{"compound": "WSSe homobilayer with atomic sequence Se-W-S-S-W-Se from the bottom, stacked midway between AbA BcB and AbA CaC", "system": "under -4% biaxial strain, stacking listed bottom to top, anions in uppercase", "method": "HSE06-D3(BJ) on r²SCAN+rVV10 geometries", "remark": "not checked against measurements; sensitive to the layer spacing, which this method didn't relax", "ΔE_tot w.r.t. AbA BcB stacking [meV per unit cell]": 26.05}
{"compound": "a bilayer of H-WSeTe (Te-W-Se from the bottom) on H-WSeTe (Se-W-Te from the bottom) in AbA AbA stacking", "system": "sites lettered from the bottom, anions in capitals", "method": "r²SCAN+rVV10", "remark": "not checked against measurements", "ΔE_tot w.r.t. AbA BcB stacking [meV per unit cell]": 68.08, "perpendicular distance between facing atomic planes of neighbouring layers [angstrom]": 4.281}
{"compound": "bilayer of H-MoSeTe (Se-Mo-Te from the bottom) on H-MoSeTe (Te-Mo-Se from the bottom) midway between AbA BcB and AbA CaC stacking", "system": "stacking sequence read from the bottom up, capital letters denote anions", "method": "optB86b-vdW", "remark": "not checked against measurements; sensitive to the choice of valence shells", "ΔE_tot w.r.t. AbA BcB stacking [meV per unit cell]": 20.12, "perpendicular distance between facing atomic planes of neighbouring layers [angstrom]": 3.201}